Computed values

One N atom captured by the Ta monovacancy in TaC (Fm-3m, No. 225) (N next to 5 Ta, host C displaced off the lattice sites) was studied in r²SCAN+rVV10 on rescaled r²SCAN geometries (remark: not checked against measurements), where its binding energy of interstitial N to the vacancy (positive if they attract, without zero-point energy) equals 2.79 eV and its binding energy of interstitial N to the vacancy (positive if they attract, with zero-point energy from r2SCAN) equals 2.84 eV.
Within r²SCAN+rVV10 on rescaled r²SCAN geometries, one N atom captured by the Ti monovacancy in TiSi2 (Fddd, No. 70) (N next to 2 Si) (remark: not checked against measurements) is found to have a binding energy of interstitial N to the vacancy (positive if they attract, without zero-point energy) of 0.70 eV and a binding energy of interstitial N to the vacancy (positive if they attract, with zero-point energy from r2SCAN) of 0.71 eV.